Calculated properties

At the PBEsol+D3 level, K2TeI2Br2 in Fmmm shows a mean atomic volume of 36.9 Å3/atom.